Calculated properties

compound & system & theory & remark & isotropic ⁷³Ge hyperfine coupling a [MHz] & axial ⁷³Ge hyperfine coupling b (A∥ = a + 2b) [MHz] \\
\hline
zinc blende SiGe & V_Ge defect, an ordered alloy, charge -2, spin 1, about D2d symmetry, nucleus: Ge with 4 Si at 2.41 to 2.51 Å, 2.51 Å from the atom with the most spin, mean of 4 alike & DD-PBE0 on HSE06 geometries & a lower, rearranged state exists; the state is in doubt; the isotropic part lacks core polarization & -15.9 & -1.38 \\